Simulation summary

free-standing (100) slab of polar orthorhombic (Pca21) Hf0.5Zr0.5O2 with 6 cation layers, polar axis c, Hf and Zr in alternate planes, 1×2 cell, bare, doped with 1 Sr for Hf and 1 O vacancy per 51 Å² cell, dopants in the outermost cation layer at the face with the lower vacuum level before doping / r²SCAN+rVV10 (remark: not checked against measurements) / solution energy (taking up rock-salt SrO and giving off monoclinic HfO2): -0.750 eV per Sr / change on doping in the vacuum-level step (face with the higher vacuum level before doping minus face with the lower vacuum level before doping): 1.18 eV